DFT results

InAs in F-43m (equitriaxial tensile stress state) was studied in r2SCAN meta-GGA, where its distance between the In-As neighbours that the load stretches most (at 10% mean linear strain) equals 2.910 Å, its distance between the In-As neighbours that the load stretches most (at 12% mean linear strain) equals 2.963 Å, its distance between the In-As neighbours that the load stretches most (at 14% mean linear strain) equals 3.016 Å, its distance between the In-As neighbours that the load stretches most (at 16% mean linear strain) equals 3.069 Å and its distance between the In-As neighbours that the load stretches most (at 18% mean linear strain) equals 3.122 Å.